Computed values

| Crystal | Symmetry | Case | Theory | Remark | Result |
|---|---|---|---|---|---|
| a-Al2O3 (7.2 OH/nm²) | - | band of the O-H stretch of hydrogen-bonded OH bonded to two Al (the higher in wavenumber of 2 such; one mode per cell) at the reacting site after the step O-H* + HfCl4 → O-HfCl3* + HCl, 1.1 nm² cell | r2SCAN+rVV10 | not checked against measurements; one small patch, and a learned potential made the glass; other bonds also changed, which the equation doesn't show; the product may have lower forms | IR intensity per cell with the field normal to the surface 68 km/mol |
| O vacancy in the near-interface region of amorphous HfO2 on a single WS2 layer | - | 3.0 Å into the amorphous HfO2 from interface 2, at a site bonded to 4 Hf, Fermi level at the VBM of monolayer WS2, against O2 molecules | HISS | one site in one model; a nearby site is lower; a lower state of another sort isn't counted; a lower structure may be missing; not checked against measurements | E^f (q = +2) 1.78 eV |
| AbA AbA WSSe bilayer, upper layer Se-W-S and lower layer S-W-Se (bottom to top) | - | under a vertical pressure of 1 GPa, sites lettered from the bottom, anions in capitals | optB86b-vdW | not checked against measurements; sensitive to the choice of valence shells | energy (enthalpy) difference with respect to the AbA BcB configuration 94.82 meV per unit cell; perpendicular distance between facing atomic planes of neighbouring layers 3.668 Å |
| monolayer WS2 with an adsorbed Fe_3 cluster | - | lowest form found, unreacted with the surface | r2SCAN+rVV10 | this method missed its lab check; rests on an intact structure that is metastable against reacting with the surface; the flat form isn't level | energy gain per atom on clustering of isolated adatoms (positive if clustering is favorable) 0.59 eV; dissociation energy for loss of one atom as an isolated adatom 1.31 eV; formation energy per metal atom (reference: bulk metal) 2.65 eV; cohesive energy per atom of the adsorbed cluster, including its bonding to the surface, vs. free atoms (positive = bound) 2.24 eV |
| zirconium(IV) silicate | I41/amd | fluorine-for-oxygen substitution adjacent to a fluorine-for-oxygen substitution (F_O–F_O), charge +1, spin 1/2, about C2 symmetry, nucleus: F with 1 Si at 1.66 Å and 2 Zr at 2.32 to 2.51 Å, part of the defect, 2.32 Å from the atom with the most spin, mean of 2 alike | PBEsol on HSE06 geometries | this charge is never the stable one | site spin magnetisation (Voronoi-cell integration) 0.035 electrons |
| amorphous In-Ga-Zn-O (In:Ga:Zn = 4:1:1) | - | O atom (bonded to 4 In; 2.76 Å from the defect) at an O vacancy (charge +2; the missing O was bonded to 3 In; nearest metals In at 2.3 Å, In at 2.5 Å, In at 2.8 Å, In at 3.0 Å and In at 3.1 Å) | r²SCAN | such values missed their lab check; a learned potential made the glass | ¹⁷O C_Q 3.06 MHz; asymmetry ηQ of the quadrupole coupling tensor 0.56 |
| amorphous GaZnO_x (Ga/Zn = 2/1) | - | O atom (bonded to 3 Ga; 2.99 Å from the defect) at an O vacancy holding one H (charge +1; as H on metal; the missing O was bonded to 2 Ga and 1 Zn; nearest metals Ga at 1.7 Å, Zn at 3.0 Å, Ga at 3.0 Å, Ga at 3.2 Å and Ga at 3.5 Å) | r²SCAN | such values missed their lab check; a learned potential made the glass; includes a lasting rearrangement of the glass | ¹⁷O C_Q 4.11 MHz; asymmetry ηQ of the quadrupole coupling tensor 0.52 |
| (CH3)2NNH2* → CH3N(CH2)NH2* + H* on Ru(0001) precovered with 2.9 tmm nm⁻² | - | 1.02 nm² cell, tmm: trimethylenemethane | RPBE//rev-vdW-DF2 | the barrier may be too high, as the path starts above the reactants' lowest state; the reactant is unbound in this method, so this means little | forward activation barrier from the adsorbed reactant 1.45 eV |
| amorphous InZnO_x (In/Zn = 1/5) | - | O atom (bonded to 2 In and 3 Zn; 3.83 Å from the defect) at interstitial H (charge -1; as a hydroxyl; nearest metals Zn at 2.3 Å, Zn at 2.3 Å, Zn at 2.6 Å, In at 2.6 Å and In at 2.6 Å) | LAK on r2SCAN geometries | such values missed their lab check; a learned potential made the glass; metals trap two of the electrons, and in HSE06 such forms are almost never as stable as charge +1 | ¹⁷O C_Q 2.11 MHz |
| aqueous oxidation of the Si-Si bond of SiH(OSiH3)2-SiH3 (a cluster model of silicon's native oxide) by H2O2 with F⁻ | - | 3 further explicit waters, etchant at 1 mol/L, its parts already together, multistep oxidation | r2SCAN-D4/SMD//B3LYP-D4 | this method missed its lab check | maximum Gibbs energy rise from the reactants or any minimum to a later transition state at 25 °C 40.3 kJ/mol; log10 of the reaction rate per bond in 1/s from the Eyring equation at 25 °C with the preassociated etchant complex at 1 M 5.7 |
| aqueous oxidation of the Si-Si bond of SiHF2-SiH3 (a silicon cluster model) by H2O2 with F⁻ | - | 3 further explicit waters, etchant at 1 mol/L, its parts already together, multistep oxidation | ωB97M-V/C-PCM//B3LYP-D4 | this method missed its lab check | Gibbs free energy of activation ΔG‡ at 25 °C for the greatest climb from the reactants or any previously reached minimum (whether or not on the path) 56.2 kJ/mol; log10 of the reaction rate per bond in 1/s from the Eyring equation at 25 °C with the preassociated etchant complex at 1 M 2.9 |
| amorphous In-Ga-Zn-O (In:Ga:Zn = 3:2:1) | - | Zn atom (bonded to 4 O; 3.71 Å from the defect) at an O vacancy with one H 2.8 Å away (charge -1; as H on metal; the missing O was bonded to 4 In; the metals nearest to the vacant site are In at 1.7 Å, In at 2.0 Å, In at 2.2 Å, In at 2.4 Å and Ga at 3.4 Å) | r²SCAN | not checked against measurements; a learned potential made the glass; it may ionize in a larger cell; metals trap two of the electrons, and in HSE06 such forms are almost never as stable as charge +1; without the cell's charged background, about 0.2 eV higher per unit of positive charge; with the core hole its sign may differ | Zn 1s BE shift (initial state only) vs. mean Zn BE of the defect-free film 0.12 eV; defect-induced initial-state shift in the Zn 1s binding energy of the same atom 0.04 eV |
| α-quartz SiO2(0001) surface bearing 9.7 F/nm², after uptake of 1.4 HF/nm² | - | 1.44 nm² cell | RPBE//r2SCAN+rVV10 | a rebuilt layer, which a real surface needn't reach | change in the vacuum level from the unmodified surface, with potentials aligned deep in the slab -0.18 eV |
| attack of H3PO4(aq) that breaks the Si–N bond of Si(NH2)2(OH)-NHSiH3 (a cluster representing silicon nitride) | - | 6 further explicit waters, etchant at 1 mol/L, associative path | ωB97M-V/SMD//B3LYP-D4 | this method missed its lab check; the change with temperature is unreliable; probably overstates the barrier, as another protonated group would leave first; another path, with a much lower barrier, may be taken instead; ωB97M-V's Si-N barriers are far below those from measured etch rates | maximum Gibbs energy rise from the reactants or any minimum to a later transition state at 80 °C 39.9 kJ/mol; log₁₀(k_TST/s⁻¹) per bond (80 °C, [etchant] = 1 M) 7.0; maximum Gibbs energy rise from the reactants or any minimum to a later transition state at 160 °C 42.8 kJ/mol; log₁₀(k_TST/s⁻¹) per bond (160 °C, [etchant] = 1 M) 7.8 |
| rutile germanium oxide | P42/mnm | copper-for-germanium substitution (Cu_Ge), charge +1, spin 2, about C2v symmetry, nucleus: O with 3 Ge at 1.86 to 1.93 Å, 4.45 Å from the atom with the most spin, mean of 4 alike | r2SCAN on HSE06 geometries | not a gapped ground state in this method | CQ(¹⁷O) 7.08 MHz; site spin magnetisation (Voronoi-cell integration) 0.043 electrons |
| Si substituting for Sn in free-standing monolayer SnO | - | - | rev-vdW-DF2 | the same atoms are lower as another defect; not checked against measurements | formation energy when neutral (from diamond-structure Si and α-Sn) -0.50 eV |
| 4H-carborundum | P63mc | interstitial fluorine adjacent to a silicon-on-carbon antisite defect (F_i–Si_C), 4H polytype, charge +3, on the C site with 4 Si at 1.89 Å, atom: C with 5 Si at 1.89 to 2.06 Å, 4.4 Å from the defect | HSE06 ΔSCF on r2SCAN geometries | such values missed their lab check | C 1s binding energy shift with respect to the corresponding site in the pristine bulk 2.13 eV; C 1s core-level binding energy shift relative to the average over C sites in the perfect crystal 2.16 eV |
| clean (0001) surface of cobalt | - | surface Co atom (bonded to 9 Co, and to O of the adsorbate; 0.1 Å above the adsorbate-free surface's top heavy atom) beside intact adsorbed H2O2, coverage 1.19 per nm² | PBEsol ΔSCF on r2SCAN+rVV10 geometries | its calibration, in a metal, may not carry over; at best metastable, as a reacted form is lower; about the mean of a spin-split line | Co 2p3/2 core-level binding energy relative to EF (calibrated against one experimental peak) 778.24 eV |
| interstitial H in amorphous In-Ga-Sn-Zn oxide (In:Ga:Sn:Zn = 2:1:1:2) | - | mean over sites | HSE06 (relaxed in HSE06) + transition-state theory with r2SCAN prefactors | a learned potential made the glass; not checked against measurements; in r2SCAN it would probably ionise first at some sites | log10 of the hop rate (s⁻¹) for the lowest-barrier H jump between metal atoms, charge state -1, 100 °C 0.3; log10 of the hop rate (s⁻¹) for the lowest-barrier H jump between metal atoms, charge state -1, 250 °C 4.0; log10 of the hop rate (s⁻¹) for the lowest-barrier H jump between metal atoms, charge state -1, 400 °C 6.1 |
| clean (110) surface of tungsten | - | surface W atom (bonded to H and 10 W, and to C of the adsorbate; level with the adsorbate-free surface's top heavy atom; one of 2 alike) beside the adsorbed product of the step Et* → CH2=CH2* + H* (earlier: Et is adsorbed alone), coverage 0.88 per nm² | r2SCAN ΔSCF on r2SCAN+rVV10 geometries | its lab check passed, but had no case like this; the product may have lower forms | W 4f7/2 core-level binding energy relative to EF (calibrated against one experimental peak) 31.21 eV; W 4f7/2 binding energy shift relative to the substrate peak -0.18 eV; W 4f7/2 CLS in the initial-state approximation, relative to the substrate peak -0.02 eV; relaxation contribution to the W 4f7/2 chemical shift with respect to the substrate peak -0.16 eV |
| α-gallium mononitride | - | magnesium-for-gallium substitution adjacent to a beryllium-for-gallium substitution (Mg_Ga–Be_Ga), net spin 1 μB at charge -1 and 0 μB at charge -2 | DD-r2SCAN | the pair isn't bound at some charges | ΔQ (-1/-2) 1.52 amu^½ Å; ΔR_max between charge states -1 and -2 0.13 Å |
| breaking of the W-O bond in a cluster model of WO3, WO2(OH)-OWO2OH, on reaction with HF in the aqueous phase | - | 1 further explicit water, etchant at 1 mol/L, a path on which the metal first binds the new group | r2SCAN-D4/SMD//B3LYP-D4 | this method missed its lab check; the vibrations don't confirm a saddle; the metal has fewer neighbors than in many solids, so may react far more easily than its film; the metal may hold too few waters; ωB97M-V's barriers on metals are below measured ones; forms with a further bridge, which can be much lower, were left out | maximum Gibbs energy rise from the reactants or any minimum to a later transition state at 25 °C 48.5 kJ/mol; log₁₀(k_TST/s⁻¹) per bond (25 °C, [etchant] = 1 M) 4.3 |
| O grain boundary diffusion along the Σ9 (114)[1-10] symmetric tilt boundary in fcc Cu | - | - | GGA-PBEsol | the same calculation in r2SCAN missed its lab check | relative energy of substitutional O, referenced to the most stable O state there 0.60 eV; ΔE(O_i) relative to the most stable O state there 0.00 eV |
| clean β-Si3N4(0001) surface | - | surface Si atom (bonded to 3 N, and to N of the adsorbate; 0.2 Å below the adsorbate-free surface's top heavy atom; one of 3 alike) beside reacted Ti(NMe2)4 (split into C6H18N3Ti (on N and Si) and C2H6N (on Si)), coverage 0.67 per nm² | r2SCAN ΔSCF on r2SCAN+rVV10 geometries | its lab check passed, but had no case like this; the surface is metastable, as it has a lower form; other products may be lower | Si 2p3/2 binding energy (referenced to the vacuum level of the adsorbate-free surface, calibrated to one measured line) 107.05 eV; Si 2p3/2 binding energy shift relative to the substrate peak 0.24 eV; Si 2p3/2 CLS in the initial-state approximation, relative to the substrate peak 0.31 eV; relaxation contribution to the Si 2p3/2 chemical shift with respect to the substrate peak -0.07 eV |